Computed values

When an O atom (bonded to 2 In and 1 Ga at 1.83 to 2.15 Å) in amorphous 10:1:1 indium-gallium-zinc oxide (defect-free, quenched sample 2) is calculated with LAK on r2SCAN geometries (remark: such values missed their lab check; a learned potential made the glass), the C_Q(¹⁷O) is 5.09 MHz.
We ran HSE06 on r2SCAN geometries on an O atom (bonded to 2 Ga and 2 Zn; 2.75 Å from the defect) at an O vacancy holding two H (charge 0; as two H on metals; the missing O was bonded to 2 In, 1 Ga and 1 Zn; nearest metals Ga at 1.7 Å, Zn at 2.0 Å, In at 2.2 Å, In at 2.6 Å and Zn at 3.3 Å) in a-InGaZnO4 model prepared by cooling at 3 K/ps (remark: such values missed their lab check; a learned potential made the glass) and found that its C_Q(¹⁷O) is 2.76 MHz.
We ran HSE06 on r2SCAN geometries on an O atom (bonded to 1 In and 2 Ga; 2.90 Å from the defect) at an O vacancy (charge 0; the missing O was bonded to 1 In and 2 Ga; nearest metals Ga at 1.4 Å, Ga at 1.6 Å, In at 2.6 Å, In at 3.8 Å and In at 3.9 Å) in amorphous In-Ga-O with In:Ga = 1:1 (remark: such values missed their lab check; a learned potential made the glass) and found that its C_Q(¹⁷O) is 4.97 MHz.
We ran LAK on r2SCAN geometries on an O atom (bonded to 3 In and 1 Zn; 3.48 Å from the defect) at an O vacancy (charge +2; the missing O was bonded to 2 In and 1 Ga; nearest metals In at 2.2 Å, Ga at 2.9 Å, Zn at 3.2 Å, In at 3.4 Å and Ga at 3.8 Å) in amorphous 2:1:1 indium-gallium-zinc oxide (remark: such values missed their lab check; a learned potential made the glass) and found that its C_Q(¹⁷O) is 1.86 MHz.
When an O atom (bonded to 1 In and 3 Zn; 3.26 Å from the defect) at an O vacancy holding one H (charge -1; as H on metal; the missing O was bonded to 1 In, 1 Ga and 1 Zn; nearest metals In at 1.7 Å, In at 2.0 Å, In at 2.3 Å, Zn at 2.3 Å and Zn at 3.7 Å) in amorphous 5:1:6 indium-gallium-zinc oxide is calculated with LAK on r2SCAN geometries (remark: such values missed their lab check; a learned potential made the glass; the structure isn't a minimum in HSE06; metals trap two of the electrons, and in HSE06 such forms are almost never as stable as charge +1), the C_Q(¹⁷O) is 2.15 MHz.
We ran LAK on r2SCAN geometries on an O atom (bonded to 3 In and 1 Zn at 2.12 to 2.24 Å) in amorphous In-Ga-Zn oxide (In:Ga:Zn = 3:1:2) (defect-free, quenched sample 7) (remark: such values missed their lab check; a learned potential made the glass) and found that its C_Q(¹⁷O) is -2.92 MHz.
When an O atom (neighbours Ga at 1.81 Å (which has 4 O), Ga at 1.87 Å (4 O), Ga at 1.91 Å (4 O); 2.42 Å from the defect) at an O vacancy (charge +2; the missing O was bonded to 2 In and 2 Ga; nearest metals Ga at 2.3 Å, In at 2.3 Å, Ga at 2.6 Å, In at 2.6 Å and In at 3.4 Å) in amorphous 4:2:3 indium-gallium-zinc oxide is calculated with DFT-r2SCAN (remark: such values missed their lab check; a learned potential made the glass), the C_Q(¹⁷O) is 5.88 MHz and the η (EFG) is 0.28.
We ran LAK on r2SCAN geometries on an O atom (bonded to 4 In; 3.81 Å from the defect) at interstitial H (charge -1; as H on metal; nearest metals In at 1.8 Å, In at 2.0 Å, In at 2.2 Å, In at 3.0 Å and In at 3.4 Å) in amorphous form of In2O3 (remark: such values missed their lab check; a learned potential made the glass; usually not the lowest form at this charge; includes a lasting rearrangement of the glass) and found that its C_Q(¹⁷O) is -2.02 MHz.